compound  space group  case  method  calculated VBM–CBM gap [eV]
(001) Mo$_{3}$NPd$_{2}$ surface  P4$_{1}$32  6.8 Å thick film  HSE03  0.0